monoclinic HfO2(-111) hydroxylated to 2.3 bridged and 2.3 terminal OH groups/nm², Hf atom (in Br2HHfO; bonded to O and 2 Br, and to 3 O of the surface) of the adsorbed product of the step O-HfBr3* + H2O → O-HfBr2(OH)* + HBr (earlier: HfBr4 binds at O-H and loses Br as HBr), adsorbed at a surface density of 0.76 × 10¹⁴ per cm²; r2SCAN ΔSCF on r2SCAN+rVV10 geometries (remark: its lab check passed, but had no case like this; its calibration, in a metal, may not carry over; the product may have lower forms; less sure for a transition metal in a compound); Hf 4f7/2 core ionization energy (relative to the vacuum level of the surface with no adsorbate, calibrated using one experimental peak) 21.80 eV